Computed values

Compound  Symmetry  System  Method  Result
AgIn3Rh2Y3  P-62m  Pb_In, with 16.7% lead  HSE06 hybrid DFT  electronic DOS in a window of about ±0.4 eV centered on the Fermi energy 0.443 states/eV per atom
Yb2PdPt5  I4/mmm  -  GGA-PBEsol  polycrystalline longitudinal sound velocity 3.953 km/s; aggregate shear-wave velocity VS 2.010 km/s; Debye temperature from elastic wave velocities 263.6 K
IrNi (10-10)  R-3m  3.8 Å thick  r2SCAN meta-GGA  total magnetic moment per atom 0.93 Bohr magnetons per atom
P2SbSn4 (11-20)  R-3m  10.2 Å thick  HISS  calculated VBM–CBM gap 0.00 eV